## Pd2Ag2Zn (I4/mmm)
HSEsol results
volume: 15.1 Å³/atom

## RuWO5 (Pmma), (110) surface, 4.0 Å film
HSE03+SOC results
calculated band gap: 0.00 eV

## Zr3Ta3Al2C4 (No. 156), point defect Ge_Al (next to 6 Al, 3 Ta and 3 Zr), 1/6 substitution
r²SCAN results
lattice constant a: 3.211 Å
lattice constant c: 19.25 Å
mean distance from the doped site to its 12 nearest neighbours: 3.053 Å
change in volume per atom: -0.584 %

## LaOH (No. 216), neutral point defect Li_i, 24-atom supercell
HSE results
calculated widest gap near the Fermi level: 3.675 eV
calculated gap between filled and empty levels: 0.000 eV
largest spin moment on one atom: 0.200 μB

## Ca6PdAu5(010) surface (No. 65), 7.5 Å slab
GGA-PBEsol results
surface energy: 0.71 J/m2

## Sb2VO5 (No. 2), point defect Bi_Sb, 1/8 substitution
GGA-PBEsol results
lattice constant a: 4.997 Å
lattice constant b: 5.320 Å
lattice constant c: 9.274 Å
mean distance from the doped site to its 3 nearest neighbours: 2.201 Å
change in volume per atom: 2.258 %

## RbCaBrI2 (No. 11)
HSE results
calculated widest gap near the Fermi level: 4.955 eV
calculated gap between filled and empty levels: 4.955 eV

## SrAu10Zn2 (P-1)
r²SCAN results
lattice constant a: 5.502 Å
lattice constant b: 6.942 Å
lattice constant c: 7.432 Å

## Pd2AgCu3 (No. 123)
GGA-PBEsol results
bulk modulus: 167 GPa

## ordered PbS0.75Se0.25(100) surface (No. 59), 8.4 Å slab
GGA-PBEsol results
surface energy: 0.34 J/m2

## HfTaSe2Te2 (No. 10), atomically thin sheet, 1 ML
r²SCAN+D3(BJ) results
work function: 4.63 eV

## Sc2PdGa3(10-10) surface (No. 194), 13.7 Å slab
SOGGA results
density of states within about 0.2 eV of the Fermi level: 0.841 states/eV per atom

## ordered MnGaAl0.75In0.25 (No. 44)
r²SCAN results
remark: doubtful
transverse speed of sound in a polycrystal: 3.177 km/s
elastic Debye temperature: 407.1 K

## CaMgAuIn (C2/m)
r²SCAN results
energy of formation: -0.60 eV/atom

## TiIr2RhAl4 (No. 166)
HSE results
remark: not the ground state
density of states within about 0.2 eV of the Fermi level: 0.259 states/eV per atom
spin polarisation near the Fermi level: 56.87 %
largest spin moment on one atom: 1.197 μB

## MnBiO4 (Cmmm), (010) surface, 13.5 Å film
GGA-PBEsol results
density of states within about 0.2 eV of the Fermi level: 0.300 states/eV per atom
spin polarisation near the Fermi level: 27.20 %
largest spin moment on one atom: 2.690 μB

## CsTcCl6 (No. 166), point defect Rb_Cs, 1/4 substitution
r²SCAN results
remark: doubtful: the average over energy may be far from the value at the Fermi level itself, and can even change the other way
density of states within about 0.4 eV of the Fermi level: 0.901 states/eV per atom

## Mg4Ag5Bi (P4/mmm)
PET-OMat-S (machine-learned potential) results
elastic constant C44: 31.46 GPa
Poisson's ratio (Hill average): 0.370
longitudinal speed of sound in a polycrystal: 3.394 km/s
transverse speed of sound in a polycrystal: 1.541 km/s
elastic Debye temperature: 191.0 K

## Au4Cu2Zn3, (001) film, about 12 Å thick (on the ordered crystal's own axes)
GGA-PBEsol results
density of states within about 0.2 eV of the Fermi level: 0.269 states/eV per atom

## Ti3TaIn2(110) surface (No. 123), 7.0 Å slab
r²SCAN results
surface energy: 1.76 J/m2

## TaNb4V2N7 (P-6m2), C substituting for N (site 2 of 4), 3.57% C
HSE results
calculated gap between filled and empty levels: 0.000 eV

## BaIn4Sb2(010) surface (No. 12), 10.2 Å slab
r²SCAN results
remark: doubtful: it includes the strain energy of another functional's geometry
surface energy: 0.34 J/m2

## ordered MgGe0.5Si0.5O3(010) surface (No. 14), 5.0 Å slab
MS0 results
calculated band gap: 3.27 eV

## MgZnS2 (Pnma), (001) surface, 6.9 Å film
GGA-PBEsol results
calculated band gap: 2.83 eV

## calcium zirconium oxide(010) surface (No. 63), 15.5 Å slab
HSE results
electron affinity: 1.14 eV

## BiGaTeO6 (No. 149), point defect Zn_Ga, 1/6 substitution
r²SCAN+D3(BJ) results
substitution energy: 2.84 eV

## Pt3GeBi5 (No. 157)
GGA-PBEsol results
volume: 24.3 Å³/atom

## rubidium hydrogen sulfide (No. 11)
HSE12s results
calculated smallest direct gap: 4.222 eV

## B2NAs (No. 5)
r²SCAN+rVV10 results
calculated smallest direct gap: 1.769 eV

## Ti8C3N2 (No. 12), neutral point defect V_Ti (next to 2 C and 1 N), pure-element reservoirs, 26-atom supercell
MS1 results
remark: doubtful: it includes the strain energy of another functional's geometry
defect formation energy: 3.87 eV

## CsMg3CdAs3 (Pmm2), neutral Mg-on-Cd antisite, 32-atom cell
B1WC results
calculated widest gap near the Fermi level: 1.838 eV
calculated gap between filled and empty levels: 1.838 eV

## Rb2NaTlF6 (Fm-3m), Sn substituting for Tl, 1 in 4
optB88-vdW results
remark: doubtful
net spin moment of the cell: 0.294 μB
largest spin moment on one atom: 0.038 μB